## MnCo₂ in Fd3̄m, Fe substitutional on Mn, 1/8 substitution
GGA-PBEsol results
unit cell dimension a: 6.521 Å
⟨d⟩ from the doped site to its 16 NNs: 2.726 Å
volume change per atom: -0.567 %

## La9In3O2 in P-3m1, Sc substituting for In (site 2 of 2), 1 in 6
r²SCAN results
unit cell dimension a: 7.240 Å
lattice parameter c: 8.942 Å
⟨d⟩ from the doped site to its 12 NNs: 3.642 Å
volume change per atom: 1.098 %